DFT results

Q: What does r²SCAN give for orthorhombic MgSc2S3 (Pnma, #62)?
A: The density of states at the Fermi energy is 0.36 per eV per atom.

Task: estimate the HSE06 result for monoclinic MnAlBr6 (C2/m, #12).
Answer: calculated minimum direct band gap 1.11 eV